rutile GeO2 in P42/mnm, no. 136, -1% biaxial strain parallel to (110) by PBE0 => calculated E_g^dir 4.695 eV; vs experiment: unstrained GeO2 (rutile, P42/mnm): optical gap 5.35 eV (direct-allowed transition)
AgBiOTe in Cmme, at 1.5 GPa by optB86b-vdW => calculated E_g^dir 0.631 eV
In2GaAlP4 in R3m, no. 160 by B1WC => calculated E_g^dir 1.805 eV
AlNH2 in P3m1, no. 156, at the lattice parameters of GaNH2 by DD-RSH-CAM => calculated E_g^dir 7.816 eV